{"compound": "gaseous BaO", "system": "name: barium monoxide", "method": "ωB97M-V//ωB97X-D3(BJ)", "remark": "not checked against measurements", "VIE [eV]": 6.75, "adiabatic ionisation potential (AIP) [eV]": 6.53, "VEA [eV]": 0.28, "AEA [eV]": 0.32, "vertical detachment energy of the anion [eV]": 0.33}